clean a-Al2O3 slab, surface Al atom (bonded to 3 O, and to C of the adsorbate; 0.2 Å below the adsorbate-free surface's top heavy atom) beside reacted AlMe3 (split into C2H6Al (on Al and O) and CH3 (on Al)), coverage 0.90 per nm²
functional: r²SCAN+rVV10
remark: one small patch, and a learned potential made the glass; other products may be lower
shortest bond length Al-O: 1.68 Å
longest bond length Al-O: 1.78 Å
bond length Al-C (to the adsorbate): 2.19 Å